First-principles data

| compound | theory | ΔZPVE on adsorption [eV] | net QTAIM charge on the adsorbate [e] | work function shift on adsorption at 1 adsorbate per 1.12 nm² [eV] | highest harmonic vibrational frequency of the adsorbate [1/cm] |
|---|---|---|---|---|---|
| HF adsorbed on Mo(110) | rev-vdW-DF2 | 0.01 | -0.13 | 0.02 | 3126 |